Computed values

amorphous InGaO_x (In/Ga = 1/2), O atom (bonded to 3 Ga at 1.81 to 2.04 Å), no defects, quench #5
functional: HSE06 on r2SCAN geometries
remark: such values missed their lab check; a learned potential made the glass
¹⁷O quadrupolar coupling constant C_Q: 5.74 MHz

amorphous In-Ga-Zn oxide (In:Ga:Zn = 1:4:1), O atom (bonded to 1 In, 1 Ga and 1 Zn; 2.69 Å from the defect) at interstitial H (charge -1; as H on metal; nearest metals Ga at 1.8 Å, In at 1.9 Å, Ga at 2.8 Å, Ga at 3.0 Å and Zn at 3.2 Å)
functional: HSE06 on r2SCAN geometries
remark: such values missed their lab check; a learned potential made the glass; usually not the lowest form at this charge
¹⁷O quadrupolar coupling constant C_Q: 2.85 MHz

amorphous GaZnO_x (Ga/Zn = 1/1), O atom (bonded to 2 Ga and 1 Zn; 3.12 Å from the defect) at an O vacancy (charge +2; the missing O was bonded to 2 Ga and 1 Zn; nearest metals Ga at 2.7 Å, Ga at 3.2 Å, Ga at 3.3 Å, Zn at 3.4 Å and Ga at 3.5 Å)
functional: LAK on r2SCAN geometries
remark: such values missed their lab check; a learned potential made the glass; includes a lasting rearrangement of the glass
¹⁷O quadrupolar coupling constant C_Q: 4.09 MHz

In-Ga-Zn oxide (amorphous, 1:2:1 metal atomic ratio), O atom (bonded to 1 In and 2 Ga; 3.08 Å from the defect) at an O vacancy (charge +2; the missing O was bonded to 1 In, 1 Ga and 1 Zn; nearest metals In at 2.1 Å, Zn at 2.3 Å, Ga at 2.6 Å, Ga at 3.7 Å and Ga at 3.9 Å)
functional: r2SCAN meta-GGA
remark: such values missed their lab check; a learned potential made the glass
¹⁷O quadrupolar coupling constant C_Q: 4.93 MHz
electric field gradient asymmetry parameter: 0.47

amorphous InGaO_x (In/Ga = 1/5), O atom (bonded to 1 In and 2 Ga; 2.92 Å from the defect) at an O vacancy (charge +2; the missing O was bonded to 1 In and 2 Ga; nearest metals Ga at 2.1 Å, Ga at 2.3 Å, In at 2.4 Å, Ga at 3.1 Å and Ga at 3.2 Å)
functional: LAK on r2SCAN geometries
remark: such values missed their lab check; a learned potential made the glass; includes a lasting rearrangement of the glass; the sign means little, as η is near 1
¹⁷O quadrupolar coupling constant C_Q: 5.16 MHz

amorphous GaZnO_x (Ga/Zn = 5/1), O atom (bonded to 3 Ga; 2.91 Å from the defect) at an O vacancy (charge 0; the missing O was bonded to 3 Ga; nearest metals Ga at 1.5 Å, Ga at 1.6 Å, Ga at 2.8 Å, Ga at 3.1 Å and Ga at 3.7 Å)
functional: LAK on r2SCAN geometries
remark: such values missed their lab check; a learned potential made the glass
¹⁷O quadrupolar coupling constant C_Q: 5.86 MHz

In-Ga-Zn oxide (amorphous, 5:1:6 metal atomic ratio), O atom (bonded to 1 In, 1 Ga and 2 Zn; 3.44 Å from the defect) at interstitial H (charge +1; as a hydroxyl; nearest metals In at 2.6 Å, Zn at 2.7 Å, In at 2.8 Å, In at 2.8 Å and Ga at 2.9 Å)
functional: r2SCAN meta-GGA
remark: such values missed their lab check; a learned potential made the glass
¹⁷O quadrupolar coupling constant C_Q: -1.69 MHz
electric field gradient asymmetry parameter: 0.62

amorphous InGaO_x (In/Ga = 1/1), O atom (bonded to 1 In and 2 Ga; 3.59 Å from the defect) at an O vacancy (charge +2; the missing O was bonded to 1 In and 2 Ga; nearest metals Ga at 2.2 Å, Ga at 2.3 Å, In at 2.5 Å, Ga at 2.8 Å and Ga at 3.6 Å)
functional: HSE06 on r2SCAN geometries
remark: such values missed their lab check; a learned potential made the glass
¹⁷O quadrupolar coupling constant C_Q: 5.24 MHz

In-Ga-Zn oxide (amorphous, 2:1:3 metal atomic ratio), O atom (bonded to 1 In, 1 Ga and 1 Zn at 1.81 to 2.07 Å), no defects, quench #7
functional: HSE06 on r2SCAN geometries
remark: such values missed their lab check; a learned potential made the glass
¹⁷O quadrupolar coupling constant C_Q: -4.14 MHz

In-Ga-Zn oxide (amorphous, 4:1:1 metal atomic ratio), O atom (of a hydroxyl; neighbours Zn at 2.12 Å (which has 5 O), In at 2.18 Å (5 O), In at 2.34 Å (6 O); H at 0.987 Å; 0.99 Å from the defect) at interstitial H (charge +1; as a hydroxyl; nearest metals In at 2.5 Å, Zn at 2.5 Å, In at 2.6 Å, In at 2.8 Å and In at 3.0 Å)
functional: r2SCAN meta-GGA
remark: such values missed their lab check; a learned potential made the glass
¹⁷O quadrupolar coupling constant C_Q: -4.41 MHz
electric field gradient asymmetry parameter: 0.60

amorphous InZnO_x (In/Zn = 1/5), O atom (bonded to 1 In and 3 Zn; 2.69 Å from the defect) at an O vacancy (charge +2; the missing O was bonded to 1 In and 3 Zn; nearest metals Zn at 2.4 Å, Zn at 2.5 Å, Zn at 2.7 Å, Zn at 3.1 Å and In at 3.1 Å)
functional: LAK on r2SCAN geometries
remark: such values missed their lab check; a learned potential made the glass; includes a lasting rearrangement of the glass
¹⁷O quadrupolar coupling constant C_Q: -1.97 MHz

amorphous Ga-Zn oxide (Ga:Zn = 2:1), O atom (bonded to 3 Ga and 1 Zn at 1.85 to 2.29 Å), defect-free, quenched sample 3
functional: r2SCAN meta-GGA
remark: such values missed their lab check; a learned potential made the glass
¹⁷O quadrupolar coupling constant C_Q: 2.29 MHz
electric field gradient asymmetry parameter: 0.87